Computed values

Compound & Space group & Case & Method & Density of states within about 0.2 eV of the Fermi level [states/eV per atom] & Spin polarisation near the Fermi level [%] & Largest spin moment on one atom [μB] \\
\hline
Cr3Al4 & I4/mmm & -2.4% biaxial strain in the (001) plane, other dimensions held & LDA & 0.558 & -5.09 & 1.504 \\